First-principles data

hydroxylated monoclinic ZrO₂(1̄11) surface (4.5 bridging OH/nm²), Si atom (bonded to O and 3 C) of intact adsorbed SiMe3(OEt), coverage 0.75 per nm²
functional: r2SCAN ΔSCF on r2SCAN+rVV10 geometries
remark: not checked against measurements; a bond of the surface opens
core-level Si 2p3/2 binding-energy shift (relative to Si bonded to O and 3 C in gaseous SiMe3(OEt)): 0.21 eV
initial-state part of the Si 2p3/2 shift (relative to Si bonded to O and 3 C in gaseous SiMe3(OEt)): 1.30 eV
final-state (screening) part of the Si 2p3/2 shift (relative to Si bonded to O and 3 C in gaseous SiMe3(OEt)): -1.09 eV

α-tellurium(IV) oxide (space group P4₁2₁2, tetragonal), Ir-on-Te substitution
functional: HSE
remark: this charge state isn't settled
nearest-neighbour distance d_NN of Ir (neighbour: O), charge +3: 1.76 Å
off-center displacement of Ir (charge state +3): 0.37 Å

CH₂CHCCH* → CHCHCCH* + H* on the Mo/Si-terminated (110) surface of tetragonal MoSi₂
functional: optB88-vdW//rev-vdW-DF2
remark: the same calculation in rev-vdW-DF2 missed its lab check
activation energy from the adsorbed reactant: 0.67 eV
transition-state energy relative to the gas-phase reactant: -2.60 eV

a-In-Zn-O (cation ratio In:Zn = 1:2), O atom (bonded to 2 In and 2 Zn; 2.90 Å from the defect) at an O vacancy with one H 3.9 Å away (charge -1; as H on metal; the missing O was bonded to 1 In and 3 Zn; the metals nearest to the vacant site are In at 1.7 Å, Zn at 1.8 Å, In at 2.4 Å, In at 2.5 Å and Zn at 3.2 Å)
functional: r²SCAN
remark: not checked against measurements; a learned potential made the glass; it may ionize in a larger cell; metals trap two of the electrons, and in HSE06 such forms are almost never as stable as charge +1; includes a lasting rearrangement of the glass; without the cell's charged background, about 0.2 eV higher per unit of positive charge; with the core hole its sign may differ
O 1s binding energy shift in the initial-state approximation, relative to the O mean in the pristine film: 0.37 eV
initial-state oxygen 1s core-electron binding energy minus that of the same atom without the defect: 0.28 eV

layered hexagonal GaN alloyed with Ca and Sn (25% and 25% of the cation sublattice, respectively), flat layers imposed, stress-free, one quasi-random Ga24Ca12Sn12N48 cell
functional: r2SCAN+rVV10
cell volume normalised by the number of cation sites: 26.24 Å^3
c/a ratio: 1.312

bare Si(100), with buckled dimers (p(2×2)), one impact of a neutral 25 eV Kr atom, incident along the normal, on a line that passes 1.79 Å from Si at the top and 0.84 Å from Si 1.4 Å below the top, slab at 0 K
functional: RPBE on r2SCAN geometries
remark: not checked against measurements; not converged with the k-mesh; one trajectory, not a mean
E(relaxed slab) + E(departed species at rest) − E(initial slab) − E(free projectile): 2.04 eV

GaMe3 adsorbed on Ge(111), with one H on each top Ge atom, coverage 0.80 per nm², intact
functional: ωB97M-V//r2SCAN+rVV10
remark: not checked against measurements
adsorption energy (negative if bound): -0.41 eV

anatase titanium(IV) oxide, vanadium-on-Ti substitution, charge +2, spin 1/2, about C1 symmetry, nucleus: O with 1 V at 1.91 Å and 2 Ti at 1.99 to 2.01 Å, 2.64 Å from the atom with the most spin
functional: PBEsol on HSE06 geometries
remark: a lower, rearranged state exists
Fermi contact hyperfine coupling a_iso of ¹⁷O: -6.96 MHz
anisotropic ¹⁷O hyperfine coupling constant b (A∥ = a + 2b): -10.9 MHz
¹⁷O nuclear quadrupole coupling e²Qq/h: -1.93 MHz
N↑ − N↓ in the atom's Voronoi cell: 0.070 electrons

H₂O(ads) → OH(ads) + H(ads) on Mo(110) at a CO precoverage of 12.5 nm⁻², 1.12 nm² cell
functional: optB88-vdW//rev-vdW-DF2
remark: the same calculation in rev-vdW-DF2 missed its lab check on clean surfaces' barriers; any barrier to entering the layer is left out
transition-state energy relative to the gas-phase reactant: 0.40 eV

hydroxylated α-cristobalite SiO₂(101) (single silanols, 4.9 OH/nm²), reaction La-O-H* + ZrCl4 → La-O-ZrCl3* + HCl (next cycle's ligand exchange; following O-H* + LaCp3 → O-La(C5H5)2* + CpH and then O-La(C5H5)2* + H2O → O-La(C5H5)(OH)* + CpH and then O-La(C5H5)(OH)* + H2O → O-La(OH)2* + CpH; the grafted La is bonded to two O and two OH of the surface), 1.63 nm² cell
functional: HSE06-D3(BJ)//r2SCAN+rVV10
remark: r2SCAN+rVV10 missed its lab check on barriers; a lower path may exist; the starting surface has a lower form
E_a (from the adsorbed state): 1.18 eV
energy of the transition state with respect to the infinitely separated reactants: -1.16 eV
activation energy of the back reaction from an intermediate: 0.30 eV
overall barrier E_b (biggest climb from any state to a downstream state, up to and including desorption): 1.40 eV

InGaZnO₄ in the amorphous phase, O atom (neighbours Ga at 1.85 Å (which has 4 O), In at 2.06 Å (5 O), In at 2.13 Å (6 O)), defect-free, quenched sample 5, 1 eV broadening, energy scale calibrated to ZnO's measured peak
functional: LAK with a full core hole on r2SCAN geometries
remark: not checked against measurements; a learned potential made the glass
oxygen K-edge photoabsorption cross section at peak 1 of 2: 1.01 Mb
absolute height of the 2nd of 2 peaks in the oxygen K-edge absorption spectrum: 0.76 Mb

oxygen vacancy in amorphous indium–gallium–zinc oxide (In:Ga:Zn atomic ratio 3:1:1), 168-atom sample no. 6
functional: DD-PBE0 + transition-state theory with r2SCAN prefactors
remark: a learned potential made the glass; not checked against measurements
log10 of the Arrhenius prefactor of the diffusivity in cm²/s for charge +2 between 100 and 400 °C: 0.2

amorphous oxide with a metal composition of In:Ga:Zn = 2:3:1, In atom (neighbours O at 2.16, 2.17, 2.18, 2.20, 2.22 and 2.28 Å; nearest metal Ga at 3.24 Å; 5.4 Å from the defect) at an O vacancy holding one H (charge 0; as H on metal; the missing O was bonded to 2 In and 2 Ga; nearest metals Ga at 2.0 Å, Ga at 2.0 Å, In at 2.5 Å, In at 2.5 Å and In at 3.5 Å)
functional: r²SCAN
remark: not checked against measurements; a learned potential made the glass; this method's Ga and In couplings were 30 to 70% too small in two measured radicals; the isotropic part lacks core polarization; this form is never the stable one in HSE06
¹¹⁵In isotropic hyperfine coupling constant: 107 MHz
smallest-magnitude principal value of the ¹¹⁵In hyperfine tensor: 104 MHz
middle eigenvalue of the In-115 hyperfine matrix (ordered by magnitude): 104 MHz
¹¹⁵In HFCC (largest-magnitude principal component): 113 MHz

gaseous Al(iBu)2, name: diisobutylaluminium
functional: binary-encounter-Bethe (BEB) theory on G0W0 levels//ωB97X-D3(BJ)
remark: not checked against measurements
total EI cross section (8 eV): 0.232 Å²
total EI cross section (10 eV): 0.804 Å²
total EI cross section (12 eV): 1.67 Å²
total EI cross section (15 eV): 4.82 Å²
total EI cross section (20 eV): 11.3 Å²
total EI cross section (30 eV): 20.3 Å²

NbC (space group Fm-3m), B trapped at a vacancy of C, B next to 6 Nb
functional: r²SCAN
lowest of the three local vibrational mode energies of B (host atoms fixed): 78 meV
ħω_2 of B in the frozen host (ω_1 ≤ ω_2 ≤ ω_3): 78 meV
highest vibrational mode energy ħω of B (host atoms fixed): 78 meV

V_O filled by one H in amorphous In-Mg-O, In:Mg = 5:1, charge +1, with H bonded to In at 1.91 Å, Mg at 2.29 Å, In at 2.33 Å, and 2.75 Å from the nearest O
functional: r²SCAN
remark: a learned potential made the glass; this method's wavenumbers just missed their lab check
harmonic ν_max of H: 1226 cm⁻¹
Q_B(H): -0.55 e